First-principles data

crystal; space group; case; expt.; method; remark; result
chalcopyrite CuGaSe2; I-42d; -; highest zone-centre phonon = 273 cm⁻¹ (chalcopyrite, single crystal, E mode, Raman); CHGNet 0.3.0+D3(BJ) (machine-learned potential); without LO-TO splitting; highest optical phonon frequency at Γ 199 cm⁻¹
GaAl2Sb3; Immm; -; -; r2SCAN; without LO-TO splitting; highest optical phonon frequency at Γ 227 cm⁻¹
Pd2TaHf3; #99; in the Hf3ZrPd2 lattice; -; r2SCAN; -; "nearest-neighbor distance averaged over all atoms 2.871 Å; average distance from the Ta site to its 14 nearest neighbors 3.084 Å"
InHg2KSe4; #23; -; -; PET-OMat-S+D3(BJ) (machine-learned potential); -; "Hill shear modulus 8.34 GPa; aggregate Young's modulus Y (VRH) 22.11 GPa; Poisson's ratio (Voigt–Reuss–Hill average) 0.326; polycrystalline P-wave velocity 2.321 km s⁻¹; isotropic aggregate VS 1.180 km s⁻¹; elastic Debye temperature θD 126.4 K"
TiZr2S3Se3; #156; -; -; r²SCAN+rVV10; doubtful; electron effective mass m* 0.89 m_0
Ti3S5Se; #146; in the Hf3S5Se lattice; -; r²SCAN+D3(BJ); -; "nearest-neighbor distance averaged over all atoms 2.480 Å; average distance from the Ti site to its 6 nearest neighbors 2.496 Å"
SnFeRuZr; #216; -; -; PBEsol; -; "N(E) within ~0.2 eV of EF 0.176 states/eV per atom; mean Fermi speed 2.049 10⁵ m/s; Hill shear modulus 102.9 GPa; aggregate Young's modulus Y (VRH) 263.5 GPa; C11 337.8 GPa; C12 130.9 GPa"
SnIr2Y; #139; -; -; MACE-MPA-0 (machine-learned potential); -; softest optical mode frequency at q = 0 (negative if unstable) 97.30 cm⁻¹